{"compound": "P21/c monoclinic phase of HfO2 with N dopants at 3.12% of anion sites and charge-neutralizing O vacancies at 1.56% of sites", "system": "clamped to the polar phase's (111) plane at +2% biaxial strain, in its own lowest orientation, Hf32O61N2 cell", "method": "r2SCAN+rVV10", "average bond length of N [Å]": 2.110}